Computed values

HSE06 gives Al on Ge's site next to Si on Ge's site in α-quartz GeO2 [P3121] a binding energy (positive if they attract) (Al_Ge(+1) + Si_Ge(0) → Al_Ge–Si_Ge(+1)) of 0.00 eV, a binding energy (positive if they attract) (Al_Ge(0) + Si_Ge(0) → Al_Ge–Si_Ge(0)) of 0.07 eV and a binding energy (positive if they attract) (Al_Ge(-1) + Si_Ge(0) → Al_Ge–Si_Ge(-1)) of 0.02 eV.